Calculated properties

With BEEF-vdW, we obtain for substitutional Be on the Ir site in trigonal IrSn (P-3m1, no. 164) (1/18 substitution) a density of states within about 0.4 eV of the Fermi energy of 0.445 states/eV per atom. With r²SCAN+D3(BJ), we obtain for tetragonal CaCu₄Zn₄ (I4/m, no. 87) a density of states within about 0.2 eV of the Fermi energy of 0.348 states/eV per atom. Calculations on L12 Pt₃Sn (Pm-3m, no. 221) with HSE12 yield a density of states within about 0.4 eV of the Fermi energy of 0.213 states/eV per atom. Calculations on monoclinic NiCu₂Sn₄ (001) (C2/m, no. 12) (15.4 Å thick film) with PBEsol yield a density of states within about 0.2 eV of the Fermi energy of 0.404 states/eV per atom. With r²SCAN+SOC, we obtain for Hf substituting for Mo in Mo3Ir (Pm-3n) (1 in 24) a density of states within about 0.4 eV of the Fermi energy of 1.020 states/eV per atom. With HSEsol, we obtain for a sheet of monoclinic BiInSb₂Se₆ (Cm, no. 8) (layer count 2) a me* of 0.15 mₑ. With HSE06, we obtain for clinopyroxene CaFeGe₂O₆ (001) (5.2 Å thick film) (remark: doubtful: this k-mesh is coarse for a metal) an ionization potential of 6.3 eV. Calculations on tetragonal NbMo₂ (110) (I4/mmm, no. 139) (13.4 Å thick film) with BLYP yield a work function Φ of 3.7 eV. Calculations on tetragonal WIr₅Al₄ (110) (P4/mmm, no. 123) (8.2 Å thick film) with BEEF-vdW (remark: doubtful) yield a density of states within about 0.2 eV of the Fermi energy of 0.568 states/eV per atom. Calculations on the neutral Ti vacancy in triclinic Hf₅ZrTi₂N₄ (P1, no. 1) (36-atom supercell, referenced to the pure elements) with PET-OMAD-S (machine-learned potential) yield a defect formation energy of 3.5 eV. Calculations on rhombohedral Rh₄Cu (R-3m, no. 166) with PET-OMAD-S (machine-learned potential) (remark: without LO-TO splitting) yield a top zone-centre optical mode of 251 cm-1. Calculations on tetragonal Ag₂CuPS₄ (I-4, no. 82) with PBEsol yield a harmonic mean of the directional hole effective masses of 0.805 mₑ, an arithmetic mean of the Voigt and Reuss shear moduli of 14.51 GPa, a Hill-averaged Young's modulus of 40.90 GPa, a single-crystal elastic constant C11 of 97.14 GPa and a single-crystal elastic constant C12 of 71.08 GPa.